## bare, unpassivated (0001) surface of the α polymorph of Al2O3, O atom (bonded to Mo, and to Al of the surface) of intact adsorbed MoOCl4, coverage 0.73 per nm²
r2SCAN ΔSCF on r2SCAN+rVV10 geometries results
remark: not checked against measurements; partly dissociated, with a bond stretched by over 18%; a bond of the surface opens; less sure, as electrons probably drifted into a level that the hole pulls down
O 1s core-electron binding energy shift (ΔCEBE) relative to O bound to Mo in an isolated MoOCl4 molecule: -1.75 eV
O 1s final-state shift (screening part only) vs. Mo-bonded O in MoOCl4(g): -1.24 eV

## gaseous TiF(NH3)⁺, triplet, cation of: amminefluorotitanium
ωB97X-D3(BJ) results
q_Hirshfeld(Ti): 0.90 e
q_Hirshfeld(F): -0.26 e
stockholder (Hirshfeld) charge on the ammine group: 0.36 e
Hirshfeld atomic spin population of titanium: 1.93
Hirshfeld atomic spin population of fluorine: 0.03
spin population on the ammine ligand from Hirshfeld analysis: 0.05